Calculations on V₃NbFe₂ (P4/mmm, #123) with SevenNet-l3i5 (machine-learned potential) yield a ΔH_f of -0.09 eV/atom. Calculations on ZrPd₅Zn (P4/mmm, #123) with PBEsol yield a ΔH_f of -0.58 eV/atom. Calculations on CuHg₂GaS₄ (Aem2, #39) with SevenNet-l3i5 (machine-learned potential) yield a ΔH_f of -0.35 eV/atom. With r2SCAN, we obtain for Pb₄SSe₂Te (I4̄2m, #121) a ΔH_f of -0.39 eV/atom. Calculations on AgBiSiSe₄ (P1, #1) with PET-OMAD-S (machine-learned potential) yield a ΔH_f of -0.26 eV/atom. Calculations on Pb₂GeMgTe₄ (Cmmm, #65) with r2SCAN yield a ΔH_f of -0.42 eV/atom. Calculations on Zr₂WGe₂ (P4/mbm, #127) with PET-MAD-S 1.6 (machine-learned potential) yield a ΔH_f of -0.63 eV/atom. With PBEsol, we obtain for In₂SnC (P6₃/mmc, #194) a ΔH_f of 0.62 eV/atom. Calculations on scheelite-type strontium molybdate(VI) (I4₁/a, #88) with r²SCAN+rVV10 yield a ΔH_f of -2.81 eV/atom. In the lab, SrMoO4 (I41/a) shows a formation enthalpy of -1559 kJ/mol (tetragonal). Calculations on Cs₃OsO₄ (I4/mmm, #139) with WC (remark: doubtful: it includes the strain energy of another functional's geometry) yield a ΔH_f of -1.39 eV/atom. Calculations on TaAl₅ (R32, #155) with LDA yield a ΔH_f of -0.20 eV/atom. Calculations on Y₃Se₄ (R3̄m, #166) with rVV10 yield a ΔH_f of -1.79 eV/atom.